{"compound": "Au1 Fe1 La3", "space_group": "C2/m", "system": "(010) face, 5.7 Å film", "method": "HSE06", "remark": "doubtful", "electron work function [eV]": 2.53}
{"compound": "MgRu2Al3", "space_group": "P4/mmm", "system": "(101) surface, 11.7 Å film", "method": "SG4", "electron work function [eV]": 3.86}
{"compound": "Pd1 Si1 Ti1", "space_group": "Pnma", "system": "(110) face, 9.7 Å film", "method": "PBEsol", "electron work function [eV]": 4.14}
{"compound": "Al5 Ni2 Ta1", "space_group": "I4/mmm", "system": "(100) face, 3.9 Å film", "method": "r²SCAN", "electron work function [eV]": 4.43}
{"compound": "Hf2 N6 Sc3 Zr1", "space_group": "C2/m", "system": "(010) face, 9.5 Å film", "method": "optB88-vdW", "remark": "doubtful: the k-mesh, or the interpolation on it, may be too coarse", "electron work function [eV]": 3.16}
{"compound": "Al4 Ir2 La1 Pd1", "space_group": "R-3m", "system": "(10-10) face, 3.7 Å film", "method": "HSE06", "electron work function [eV]": 3.67}
{"compound": "IrNiSi", "space_group": "P4/nmm", "system": "(100) surface, 12.2 Å film", "method": "r²SCAN+rVV10", "electron work function [eV]": 5.25}
{"compound": "Ti3Sb", "space_group": "I4/mcm", "system": "(101) surface, 4.6 Å film", "method": "LDA", "electron work function [eV]": 3.60}
{"compound": "Sc6IrAs2", "space_group": "P-62m", "system": "(10-10) surface, 12.6 Å film", "method": "r²SCAN+D3(BJ)-ATM+SOC", "electron work function [eV]": 3.09}
{"compound": "In1 Pt1 U1", "space_group": "P-62m", "system": "(10-10) face, 12.6 Å film", "method": "PBEsol", "electron work function [eV]": 3.36}
{"compound": "Fe3 Ga1 Ni4", "space_group": "I4/mmm", "system": "(100) face, 3.5 Å film", "method": "PBEsol", "electron work function [eV]": 4.66}
{"compound": "discandium carbide (Sc2C)", "space_group": "P-3m1", "system": "(11-20) face, 6.6 Å film", "method": "HSEsol", "electron work function [eV]": 2.99}
{"compound": "2H-NbTe2", "space_group": "P63/mmc", "system": "sheet, 1 layer", "method": "rVV10", "electron work function [eV]": 5.15}
{"compound": "Ca4 La1 Se5", "space_group": "I4/mmm", "system": "(100) face, 8.3 Å film", "method": "HISS", "electron work function [eV]": 2.28}
{"compound": "Au1 Bi2 Y1", "system": "(101) surface slab, about 8 Å thick ({112} on the underlying tetragonal axes), with Sn for the outermost Bi", "method": "PBEsol", "electron work function [eV]": 4.37}
{"compound": "Ti2TaMo6", "space_group": "C2/m", "system": "(010) surface, 19.8 Å film", "method": "HSE06", "electron work function [eV]": 4.75}